Calculated properties

crystal & symmetry & case & functional & remark & computed energy band gap [eV] & measured \\
\hline
Nb4Ir & I4/m & - & HSE & - & 0.0 & - \\
zinc-blende AlSb & - & - & GLLB-SC & - & 2.1 & band gap = 1.63 eV (300 K, bulk) \\
beta-CN$_{2}$Sr & #166 & shear strain of +3.6% between the [11-20] and [0001] directions & r²SCAN & - & 3.6 & - \\
Hg$_{2}$Mg$_{4}$S$_{3}$Se$_{2}$Te & #5 & - & HSE & - & 2.2 & - \\
IrCoAl2 & Fm-3m & - & HSE & - & 0.0 & - \\
CsH$_{2}$N & #8 & under biaxial strain of +2% in the (100) plane, other dimensions fixed & HSE & - & 3.0 & - \\
Al$_{3}$N$_{2}$P & #156 & shear strain of +4.5% between the [0001] and [11-20] directions & HISS & doubtful & 0.4 & - \\
Ag$_{2}$BeSeSnTe$_{3}$ & #1 & - & optB86b-vdW & - & 0.4 & - \\
P$_{2}$Zn & #98 & - & DD-r2SCANH & - & 1.6 & P2Zn (black modification (type 2)): band gap = 1.6 eV (single crystal, 2 K, from C exciton series, E parallel to c) \\
Ba2Cu2CoO2S2 & I4/mmm & at 12 GPa & EV93 & - & 0.0 & - \\
AlN$_{5}$Sc$_{2}$Y$_{2}$ & #71 & - & GGA-PBEsol & - & 0.2 & - \\
AgAl & #62 & - & r2SCAN-L & - & 0.0 & - \\
AsB$_{4}$P$_{2}$Sb & #38 & pressurized to 5 GPa & HSE12 & - & 1.5 & - \\
BiCaF$_{5}$ & #15 & - & HSE & - & 6.1 & - \\
AuGeIn$_{2}$Sr & #107 & ε_[110] = +1%, uniaxial & DFT-LDA & - & 0.0 & - \\
AgW$_{5}$ & #65 & +2% (001) biaxial strain & HSE & - & 0.0 & - \\